cubic Na9AsTe3 (Pm-3m) / GGA-PBEsol / B0 21 GPa
orthorhombic Ba3Ti2O7 (Imm2) / r²SCAN / electron effective mass 0.92 m_0
ScZrTaO6 (P42nm), at 15 GPa / r²SCAN / average volume per atom 11.5 Å3/atom
cubic AuCu (Pm-3m), (001) biaxial strain, ε = +2.4% / LDA / near-Fermi-level density of states (DOS, window half-width ≈ 0.2 eV) 0.310 states/eV per atom / average Fermi velocity 10.43 10⁵ m/s
tetragonal Sr3Ge2O7 (I4/mmm), uniaxially strained by -3% along [110] / r²SCAN / mean transverse strain ε_trans 0.627 %
Nb8Pd (Fmmm) / HSE06 / near-Fermi-level density of states (DOS, window half-width ≈ 0.2 eV) 0.759 states/eV per atom
CuSn3O4 (P4mm), -1% biaxial strain in the (001) plane / vdW-DF / near-Fermi-level density of states (DOS, window half-width ≈ 0.4 eV) 0.201 states/eV per atom
Ti3NbMn4 (Pmmm) / r²SCAN / near-Fermi-level density of states (DOS, window half-width ≈ 0.2 eV) 0.953 states/eV per atom